DFT results

Mn<sub>3</sub>FeCo<sub>4</sub> (space group #123), (101) face, outermost layer a half-occupied layer of Fe, subsurface Co | r²SCAN | local moment on the iron atoms nearest the surface 3.18 μB | local moment on the cobalt atoms nearest the surface 2.10 μB | local moment on the manganese atoms nearest the surface 3.82 μB
Fe4Ga (space group I4/m), (121) surface, ending in Fe4Ga over Fe4Ga | r²SCAN | local moment on the iron atoms nearest the surface 2.90 μB
SrCaVF<sub>6</sub> (space group #163), (10-10) face, outermost layer VF<sub>2</sub> (out of CaVF<sub>2</sub>), subsurface 2 F, Ca (out of CaVF<sub>2</sub>) and 2 F | r²SCAN+U | local moment on the vanadium atoms nearest the surface 2.17 μB
Ca<sub>2</sub>AgFeO<sub>3</sub>Se (space group #129), (102) face, outermost layer a half-occupied layer of O, subsurface Fe, a half-occupied layer of O and Ca | r²SCAN | local moment on the iron atoms nearest the surface 3.52 μB
WOF<sub>3</sub> (space group #19), (100) face, outermost layer F (out of OF), subsurface F, F, W, O (out of OF), OF, W, F, F, F, F, W, OF and OF | r²SCAN+U | local moment on the tungsten atoms nearest the surface 0.43 μB
lacunar spinel AlV<sub>4</sub>S<sub>8</sub> (space group #216), (100) face, outermost layer 4 S, subsurface 2 V | r²SCAN | local moment on the vanadium atoms nearest the surface 0.80 μB
Fe<sub>2</sub>MnGa (space group #139), (112) face, outermost layer Fe<sub>2</sub>MnGa, subsurface Fe<sub>2</sub>MnGa | r²SCAN | local moment on the manganese atoms nearest the surface 3.79 μB | local moment on the iron atoms nearest the surface 2.79 μB
CrMoO<sub>4</sub>F (space group #129), (101) face, outermost layer a half-occupied layer of Cr<sub>2</sub>O<sub>4</sub>, subsurface Mo | r²SCAN+U | local moment on the chromium atoms nearest the surface 2.26 μB